Computed values

Zr$_3$Si$_3$N$_8$ in R3 by DFT-PBEsol -> ρ 4.788 g/cm³, mean NN distance 1.811 angstrom, lattice parameter a 9.181 angstrom, lattice parameter c 6.699 angstrom
ordered ZrCoP$_{0.5}$Sb$_{0.5}$ in R3m, under 1.5 GPa by DFT-PBE -> volume strain ε$_V$ -0.990 %
pyrite-type PdS2 in Pa-3 by PBE+D2 -> DOS near E$_F$ (about ±0.4 eV) 0.584 states/eV per atom
B$_4$SbAs$_3$ in P$\bar{4}$3m by PET-MAD-S 1.6 (machine-learned potential) -> arithmetic mean of the Voigt and Reuss shear moduli 108.3 GPa, VRH-averaged elastic modulus E 251.3 GPa, elastic stiffness coefficient c$_{11}$ 233.0 GPa, elastic stiffness coefficient c$_{12}$ 68.58 GPa, elastic stiffness coefficient c$_{44}$ 130.2 GPa, Voigt-Reuss-Hill Poisson ratio ν$_{VRH}$ 0.161
CdNaO$_2$ in P4/mmm by DFT-PBEsol -> incompressibility 102 GPa
ordered In$_{0.25}$Ga$_{0.25}$Al$_{0.5}$P in P3m1, P3m1 ordering, 10% unlike pairs by DFT-PBEsol -> formation enthalpy -0.4 eV/atom
NiSi2 in Fm-3m by r2SCAN+rVV10 -> DOS near E$_F$ (about ±0.2 eV) 0.271 states/eV per atom, average v$_F$ 6.701 10⁵ m/s
Al2GaAs3 in Imm2 by DFT-PBEsol -> formation enthalpy -0.4 eV/atom
Cd$_3$Zn$_3$S$_5$Se in Pmm2 by PET-MAD-S 1.6 (machine-learned potential) (remark: without LO-TO splitting) -> highest phonon wavenumber at q = 0 (without LO–TO splitting) 282 cm-1
ilmenite-type NaNbO$_3$ in R$\bar{3}$ by HSE06@PBE -> calculated electronic band gap 6.1 eV [observed: NaNbO3 (Pbcm): band gap = 3.4 eV (approximate typical value)]
Sn$_3$In$_2$O$_6$ in I4/mmm by AM05 -> direction-averaged hole mass m$_h$ (harmonic mean) 0.565 mₑ
Nb3W3C2N4 in Cm, +2.25% biaxial strain in the (001) plane by r2SCAN+rVV10 -> DOS near E$_F$ (about ±0.4 eV) 0.160 states/eV per atom
PbCl$_2$ in P4$_2$/mnm, in the CaCl$_2$ lattice by DFT-PBE -> conduction-band effective mass 0.56 mₑ
BiSbTe3 in Cc, at 0.5 GPa by DFT-PBEsol (remark: doubtful: the gap is so narrow that the bands may be crossed or inverted) -> calculated electronic band gap 0.1 eV
W$_3$ReO$_{12}$ in P4/mmm by DFT-PBEsol -> calculated electronic band gap 0.0 eV
CoIrNiSi$_6$ in P3m1 by DFT-r2SCAN -> atomic volume 14 A^3/atom
MgGaP2C2 in Pmm2 by DFT (LDA) -> atomic volume 17 A^3/atom
SiO$_2$ in I4/mmm by DFT-PBEsol -> lattice parameter a 8.977 angstrom, lattice parameter c 5.255 angstrom, ρ 1.885 g/cm³, mean NN distance 1.610 angstrom [observed: SiO2 (phase not stated): density = 2.65 g/cm³ (crystalline)]
TaTiSi$_2$ in Cmmm, (001) biaxial strain, ε = -1% by DFT-r2SCAN -> DOS near E$_F$ (about ±0.2 eV) 0.470 states/eV per atom
RbKO in P4/nmm by DFT-r2SCAN -> calculated direct gap E$_g$,dir 2.065 eV
ThCo2Ge2 in P4/nmm by DFT-PBEsol -> DOS near E$_F$ (about ±0.2 eV) 0.897 states/eV per atom, spin polarization near E$_F$ 7.29 %, largest atomic spin magnetic moment 0.193 μB
sigma-Ta$_2$Al in P4$_2$/mnm, under 7.5 GPa by DFT-r2SCAN -> volume strain ε$_V$ -3.700 %
V2Mo2Se3Te5 in P3m1 by rev-vdW-DF2 -> formation enthalpy -0.4 eV/atom
Pt2GeSi in P21/m, -0.5% biaxial strain in the (001) plane by DFT-r2SCAN -> calculated electronic band gap 0.0 eV
In2Ga2AlP5 in R3m by r2SCAN+rVV10 -> direction-averaged hole mass m$_h$ (harmonic mean) 0.280 mₑ
K$_2$NaCl$_3$ in P$\bar{3}$m1, (0001) biaxial strain, ε = +2.4% by DFT-PBE -> lowest q = 0 optical phonon frequency ν$_{opt}$ (minus sign if imaginary) 68.80 cm-1, mean clamped-ion dielectric constant 2.340, isotropically averaged refractive index n(λ → ∞) 1.530, birefringence Δn (n$_e$ − n$_o$) 0.000
2H-WSSe in P63mc, +1% biaxial strain in the (0001) plane by DFT (LDA) -> conduction-band effective mass 0.49 mₑ
anticotunnite Rb$_2$Te in Pnma, in the Cs$_2$Te lattice by DFT-PBEsol -> mean NN distance 3.718 angstrom, average first-shell bond length around the Rb site 4.281 angstrom
C40 WSi$_2$, (11$\bar{2}$0) biaxial strain, ε = +1% by r2SCAN+rVV10 -> energy difference ΔE with respect to the unstrained lattice 4.524 meV atom⁻¹, direction-averaged in-plane stress σ$_{ip}$ (positive for tension) 5.380 GPa
Si$_3$Sb$_4$ in P6$_3$/m, uniaxial [1$\bar{1}$00] strain of -3% by DFT-PBEsol (remark: doubtful) -> DOS near E$_F$ (about ±0.4 eV) 0.273 states/eV per atom
Ba2PbSn3O9 in P4/mmm by MACE-MPA-0 (machine-learned potential) -> lowest q = 0 optical phonon frequency ν$_{opt}$ (minus sign if imaginary) -94.04 cm-1
Heusler ZrCu$_2$Al in Fm$\bar{3}$m by DFT-PBE -> atomic volume 15 A^3/atom